wet-chemical Si-Ge bond oxidation in SiGe (SiH(OH)₂-GeH₃ cluster) by aqueous H₂O₂ containing NH₃, microsolvated by 3 additional waters, 1 M etchant with its components preassociated, oxidation via a stepwise route / r²SCAN-D4/SMD//B3LYP-D4 (remark: this method missed its lab check; ωB97M-V's barriers for Ge and SiGe are far above those from measured etch rates) / Gibbs free energy barrier at 25 °C (largest rise from the reactants or any preceding minimum): 33.4 kJ mol⁻¹ / log10 of the Eyring rate constant per bond (s⁻¹) at 25 °C and 1 M preassociated etchant: 6.9
nitrided SiO2 on the polar faces of 4H-SiC, Si atom (bonded to 3 O at 1.65 to 1.66 Å and 1 Si at 2.58 Å; 1.6 Å from the defect's centre; 5.2 Å into the amorphous SiO2 from the interface at the Si face (0001) of 4H-SiC) at an O vacancy (charge 0; 3.9 Å into the amorphous SiO2 from the interface at the Si face (0001) of 4H-SiC) in a stack / HSE06 (remark: one small model of the interface) / IAO partial charge on Si in the ground state: 1.44 e
O vacancy near the interface of amorphous Al₂O₃ on bixbyite In₂O₃(001), z = 0.0 Å into amorphous Al₂O₃, with z = 0 at interface 2 / HISS (remark: one site in one model; the defect moves or rebonds away from this site; includes a wider rearrangement of the stack; a lower structure may be missing; the same calculation in HSE06 missed its lab check) / +2/0 thermodynamic transition level with respect to the VBM of bixbyite In₂O₃: 3.29 eV
amorphous Ga-Zn oxide (Ga:Zn = 1:1), Zn atom (neighbours O at 1.91, 1.92, 1.99 and 2.13 Å; nearest metal Zn at 2.77 Å; 3.87 Å from the defect) at an O vacancy (charge +2; the missing O was bonded to 3 Ga; nearest metals Ga at 1.8 Å, Ga at 2.2 Å, Ga at 2.5 Å, Zn at 2.9 Å and Zn at 3.8 Å) / HSE06 ΔSCF on r²SCAN geometries (remark: not checked against measurements; a learned potential made the glass; includes a lasting rearrangement of the glass; without the cell's charged background, about 0.2 eV higher per unit of positive charge) / Zn 2p core-level binding energy shift relative to the Zn average in the defect-free film: 0.30 eV
otherwise H-passivated Si(001)-(2 × 1) surface, reaction Ga(CH3)2* + H* → GaCH3* + CH4(g) (elimination from an adsorbed fragment; the group's CH3 leaves with the other site's H, and its Ga atom bonds to that site) at neighbouring atoms of two dimers in one row (Si-Ga(CH3)2 and Si-H), in-plane supercell area of 2.36 nm² / rev-vdW-DF2//r²SCAN+rVV10 (remark: not checked against measurements) / reaction energy ΔE with the products at infinite separation: 0.30 eV / ΔE_rxn to the adsorbed products, prior to product desorption: 0.18 eV / desorption energy of the gaseous byproduct: 0.12 eV
a-Ga-Zn-O (cation ratio Ga:Zn = 5:1), O atom (bonded to 3 Ga; 2.71 Å from the defect) at interstitial H (charge -1; as H on metal; nearest metals Ga at 1.6 Å, Ga at 2.7 Å, Ga at 3.2 Å, Ga at 3.2 Å and Zn at 3.4 Å) / HSE06 on r²SCAN geometries (remark: such values missed their lab check; a learned potential made the glass; usually not the lowest form at this charge; includes a lasting rearrangement of the glass) / nuclear quadrupole coupling constant C_Q of ¹⁷O: 5.53 MHz
zinc-blende GaAs (space group F-43m), C on As's site next to a vacancy of As, net spin 0 μB at charge +2 and 1 μB at charge +1 / r2SCAN (remark: one charge is never the lowest (negative U); this method missed its lab check) / (2+/+) double donor level above the valence band: 0.19 eV / (2+/+) double donor level below the conduction band: 0.77 eV
initially bare Mo(100), then modified (added Cl: 1.3 per nm²), recoil ejection of Cl from the surface, kick along the outward normal to the Cl atom, which has 2 Cl-Mo bonds to the surface and is outermost, 0.79 nm² cell at 0 K / r²SCAN molecular dynamics (remark: this method missed its lab check on differences between elements' cohesive energies; the fragment may still share charge with the slab where its flight was stopped) / recoil ejection threshold: 4.74 eV / minimum recoil energy for ejection over the removal energy at frozen geometry: 1.02
interstitial In near the interface of amorphous Al2O3 on amorphous InGaZn4O7, 4.5 Å into the amorphous Al2O3 from interface 2, bonded to 6 O at charge +3, bonded to 1 Al + 1 O at charge +1 / HSE06 (remark: one site in one model; one charge is only metastable; this method missed its lab check) / thermodynamic charge-state transition energy (+3/+2) measured from the valence band top of amorphous InGaZn₄O₇: 3.66 eV / thermodynamic transition level (+3/+2), energy below the conduction band minimum of amorphous InGaZn₄O₇: -1.19 eV / thermodynamic charge-state transition energy (+3/+2) measured from the valence band top of amorphous Al₂O₃: 3.51 eV / thermodynamic transition level (+3/+2), energy below the conduction band minimum of amorphous Al₂O₃: 1.93 eV / thermodynamic charge-state transition energy (+3/+1) measured from the valence band top of amorphous InGaZn₄O₇: 3.12 eV / thermodynamic transition level (+3/+1), energy below the conduction band minimum of amorphous InGaZn₄O₇: -0.65 eV
Si-Si bond cleavage in Si(SiH₃)F₂-SiH₃ (a cluster model of silicon) by F⁻ in aqueous solution, associative pathway, 6 additional explicit waters, etchant concentration 1 mol/L / LC-ωPBE-D3(BJ)/SMD//B3LYP-D4 (remark: this method missed its lab check; the change with temperature is unreliable) / lg(k/s⁻¹) per bond from Eyring theory at 80 °C and c(etchant) = 1 mol/L: 1.2
H-occupied O vacancy in amorphous In-Ge oxide with In:Ge = 5:1, averaged over 3 sites coordinated by 2 In and 1 Ge, EF at the CBM, referenced to ½O₂ and ½H₂ / HSE06 (remark: a learned potential made the glass; not checked against measurements) / energy required to form the defect in charge state +1: 2.53 eV
alpha-quartz silica (space group #154), Hf_Si-Cuᵢ complex, charge +2, spin 1/2, about C1 symmetry, nucleus: Cu with 4 O at 1.89 to 2.24 Å, part of the defect and with the most spin / HSE06 (remark: transition-metal guests' couplings missed their lab check; the orbital term is left out, and may be large) / anisotropic part (A∥ − A_iso)/2 of the ⁶³Cu hyperfine interaction: 273 MHz
Sc₂O₃ in non-crystalline form, one He atom, at one cell's bottleneck, in a ring of 3 Sc and 3 O atoms, centred 1.82 Å from the nearest atom of the undisturbed glass, closest contact He to Sc 1.92 Å / rev-vdW-DF2 on r²SCAN+rVV10 geometries (remark: not checked against measurements; a learned potential made the glass) / permeation barrier (highest point on the lowest-barrier path through the glass, relative to the free gas): 1.76 eV / percolation barrier for diffusion through the glass, measured from the deepest site: 1.48 eV
Ge-H cleavage, GeH(SiH₃)₂-H cluster for SiGe, HF₂⁻ with NH₄⁺, aqueous, 1 M pre-complexed etchant, +3 explicit H2O, direct reaction, no adduct formed / PBE0-D3(BJ)/SMD//B3LYP-D4 (remark: this method missed its lab check) / ΔGRC relative to isolated reactants (T = 25 °C): 26.5 kJ mol⁻¹ / G(TS) − ΣG(isolated reactants) at 25 °C for Ge–F formation and Ge–H scission with H transfer: 132.1 kJ mol⁻¹ / Gibbs free energy of the product complex relative to the separated reactants at 25 °C: 38.6 kJ mol⁻¹
gallium nitride (GaN), B_Ga-Mg_Ga complex, charge 0, spin 1/2, about C1 symmetry, nucleus: Ga with 4 N at 1.93 to 1.96 Å, 3.5 Å from the atom with the most spin / HSE06 (remark: the isotropic part lacks core polarization) / smallest-magnitude principal value of the ⁶⁹Ga hyperfine tensor: -8.53 MHz / intermediate-magnitude principal value of the ⁶⁹Ga hyperfine tensor: -9.82 MHz / principal value of A(⁶⁹Ga) with the greatest magnitude: -10.1 MHz
N migration toward the Si-terminated (011) face of PtSi from below, b < a < c setting, 1.3 N/nm², from the most stable site 2.37–4.73 Å deep to the most stable site within 2.37 Å of the surface / RPBE on rescaled rev-vdW-DF2 geometries (remark: not checked against measurements) / energy barrier for the entire pathway, neglecting zero-point vibrational energy: 0.89 eV